compound; case; theory; remark; average length of the bonds undergoing the stretching vibration [Å]
(2×1) reconstruction of clean Si(001); band of the Ge-H stretch of GeH bonded to three Si (one mode per cell) at the reacting site after the step SiH4(g) → SiH3* + H* (at neighbouring atoms of two dimers in one row (bare Ge and bare Ge)), A_cell = 2.4 nm²; DFT (PBEsol); the product may have lower forms; 1.551
α-cristobalite SiO2(101) surface with 4.9 single silanol groups per nm²; "band of the Si-O stretch of OH bonded to Si (mixed with the motion of the slab's own bonds; one mode per cell) at the reacting site after the step O-HfCl3* + NH3 → O-HfCl2(NH2)* + HCl (earlier: HfCl4 binds at O-H and loses Cl as HCl), A_cell = 1.6 nm²"; DFT (PBEsol); the product may have lower forms; 1.618